Calculated properties

- TiNbRu (I4mm, No. 107): DFT (PBEsol) lowest ω_opt(Γ) (< 0 if imaginary) 174.0 1/cm
- MgIn2SnAs4 (I-42m, No. 121): DFT (PBEsol) lowest ω_opt(Γ) (< 0 if imaginary) 52.97 1/cm